DFT results

Crystal; Case; Functional; Remark; Result
α-quartz SiO2(10-10) surface with 7.6 vicinal Si-OH groups per nm²; etch step (*O)3Si(OH) + H2O(g) → (*O)2Si(OH)2 + *OH (H2O breaking the Si-O back bond), 1.31 nm² cell; RPBE//r2SCAN+rVV10; r2SCAN+rVV10 missed its lab check on barriers; "barrier height ΔE‡ above the adsorbed pre-reaction complex 2.32 eV; relative TS energy (separated reactants = 0) 2.05 eV; backward activation energy Ea,b 1.57 eV"
H-covered Ge(111) with one adatom bound to each topmost Ge; etch step (*Ge)SiH2Cl + HF(g) + H2O(g) → *GeH + H2O(g) + SiH2ClF(g) (HF breaking the last Si-Ge back bond, with H2O as the proton's relay), 1.25 nm² cell; HSE06-D3(BJ)//r2SCAN+rVV10; r2SCAN+rVV10 missed its lab check on barriers; "barrier height ΔE‡ above the adsorbed pre-reaction complex 1.03 eV; relative TS energy (separated reactants = 0) 0.27 eV; E(TS) − E(adsorbed products) 1.45 eV"